{"formula": "Pt4SSe5Te2", "sg": "P1", "case": "neutral Pt-on-Se antisite (site 3 of 5), 24-atom cell, from the pure elements", "xc": "r²SCAN+rVV10", "formation energy [eV]": 1.08}
{"formula": "Al3N2P", "sg": "Cm, monoclinic", "case": "silicon substitutional on aluminum (SiAl) (site 5 of 6), substituted fraction x = 1/36", "xc": "r²SCAN", "remark": "doubtful", "substitution energy [eV]": 1.43}
{"formula": "Au3Pd4Ti", "sg": "I4/mmm, tetragonal", "case": "neutral gold-on-titanium antisite defect (AuTi), vs. pure elements, 32 atoms/cell", "xc": "optPBE-vdW", "remark": "doubtful: it includes the strain energy of another functional's geometry", "formation energy [eV]": 1.82}
{"formula": "Ba4Ca2Sr3", "sg": "C2/m, monoclinic", "case": "(0 1 0) face, 13.3 Å slab", "xc": "PET-OMAD-S (machine-learned potential)", "surface energy [J/m²]": 0.26}
{"formula": "Li2UN2", "sg": "P-3m1", "case": "(11-20) surface, 6.9 Å film", "xc": "r²SCAN", "work function [eV]": 2.45}
{"formula": "NbMnAs", "sg": "P-62m", "case": "(10-10) surface, 22.3 Å film", "xc": "HSE12s", "remark": "not the ground state", "density of states within about 0.2 eV of the Fermi level [states/eV per atom]": 0.334, "spin polarisation near the Fermi level [%]": 10.31, "largest spin moment on one atom [μB]": 4.176}
{"formula": "Ba2Ca4Sr3", "sg": "C2/m, monoclinic", "case": "(1 0 0) face, 8.3 Å slab", "xc": "GGA-PBEsol", "work function [eV]": 2.60}
{"formula": "As2NbRh", "sg": "Pnma, orthorhombic", "xc": "GGA-PBEsol", "volume [Å³ per atom]": 15.9}
{"formula": "I4 In1 Li1 O12", "case": "Ti-on-I substitution (site 2 of 2) in a sheet, 1 of 8 replaced", "xc": "r²SCAN", "remark": "doubtful", "electron affinity [eV]": 5.44}
{"formula": "ordered ZnS0.75Se0.25", "sg": "Cm, monoclinic", "case": "neutral sulfur monovacancy (VS) (site 5 of 6), vs. pure elements, 32 atoms/cell", "xc": "r²SCAN", "formation energy [eV]": 4.13}
{"formula": "Co4Cu6NiPdRu2", "sg": "Amm2, orthorhombic", "xc": "GGA-PBEsol", "density of states within about 0.4 eV of the Fermi level [states/eV per atom]": 0.959, "spin polarisation near the Fermi level [%]": -28.62, "largest spin moment on one atom [μB]": 1.691, "energy of mixing from Co2RuNiCu3 and Co2RuPdCu3 in the I4mm structure [meV/atom]": -1.359}
{"formula": "Pd3AuSn", "case": "(001) film, about 9 Å thick (on the ordered crystal's own axes)", "xc": "GGA-PBEsol", "lattice constant a [Å]": 4.727, "lattice constant b [Å]": 7.750, "mean distance to the nearest neighbour [Å]": 2.723, "height between the outermost atoms [Å]": 7.073}